DFT results

At the r²SCAN level, Ti4Mn2InSn (P-4m2) shows an enthalpy of formation of -0.25 eV/atom. According to r2SCAN+rVV10, Au2CmBr5 (P-1) has an enthalpy of formation of -1.05 eV/atom. At the r2SCAN+U level, BaCoF$_4$ (Cmc2$_1$) shows an enthalpy of formation of -3.29 eV/atom. At the r2SCAN+rVV10 level, PdGaF7 (C2221) shows an enthalpy of formation of -2.03 eV/atom. According to r²SCAN, W$_3$C$_2$ (Amm2) has an enthalpy of formation of -0.08 eV/atom. At the r2SCAN+rVV10 level, BiRuO$_4$ (C2/c) shows an enthalpy of formation of -1.26 eV/atom. According to r²SCAN, Al(N$_3$)$_3$ (I-4) has an enthalpy of formation of 0.32 eV/atom. According to r²SCAN, AlHfVO$_6$ (P2$_1$/c) has an enthalpy of formation of -3.14 eV/atom. At the r²SCAN level, SrCrCoPdP$_3$ (Pc) shows an enthalpy of formation of -0.70 eV/atom. At the r2SCAN+rVV10 level, Mo$_3$Bi (Pm-3n) shows an enthalpy of formation of 0.49 eV/atom. At the r2SCAN+rVV10 level, Zn$_3$CoTe$_5$ (Pm) shows an enthalpy of formation of -0.37 eV/atom. At the r2SCAN+rVV10 level, HgReO$_3$ (P2$_1$/m) shows an enthalpy of formation of -1.21 eV/atom. At the r2SCAN+rVV10 level, BaScAlTe$_4$ (I-4) shows an enthalpy of formation of -1.21 eV/atom. According to r2SCAN+U, CsRbTl2Fe2Cr2V2O10(PO4)2 (P21/m) has an enthalpy of formation of -2.19 eV/atom. According to r²SCAN, W3GeSi5 (P-4m2) has an enthalpy of formation of -0.22 eV/atom. At the r²SCAN level, MnScN2 (C2/m) shows an enthalpy of formation of -1.34 eV/atom.